We ran r2SCAN meta-GGA on tetragonal K2Cu2Si3C in I4mm, #107 (remark: doubtful: the cell and its end members may not have kept one structure) and found that its excess enthalpy over a mechanical mixture of P4/mmm KCuC2 and P4/mmm KCuSi2 is 138.8 meV atom⁻¹. When tetragonal KCuSiC in P4mm, #99 is calculated with RPA@r²SCAN, the excess enthalpy over a mechanical mixture of P4/mmm KCuC2 and P4/mmm KCuSi2 is 206.7 meV atom⁻¹.